Calculated properties

[SevenNet-0 (machine-learned potential)] In2NAs (#160): atomic volume = 22 Å^3/atom
[MS2] Pb5S4Se (R-3m) (remark: doubtful): electron effective mass m* = 0.14 m_e
[LAK] In6Te3SeS2, ultrathin sheet (remark: doubtful: it includes the strain energy of another functional's geometry): heat of formation = -0.6 eV per atom
[SevenNet-0 (machine-learned potential)] Bi2Se3(100) surface (#62), 11.7 Å film: surface energy per unit area = 0.0 J/m2
[DFT-PBE] Ga2BiSbTe6, ultrathin sheet: computed band gap = 0.6 eV
[CHGNet 0.3.0 (machine-learned potential)] ZnNi3TiSiO8 (R3m): atomic volume = 10 Å^3/atom
[DFT-PBEsol] bcc Nb(001) surface, 9.8 Å film: computed band gap = 0.0 eV [measured: bulk Nb (Im-3m): band gap 0 eV (a metal, no gap)]
[DFT-PBEsol] ScCoTe(110) surface (#216), 6.3 Å film: mean nearest-neighbour (NN) spacing = 2.489 Å, film thickness (nucleus to nucleus) = 4.455 Å, minimum interatomic distance = 2.386 Å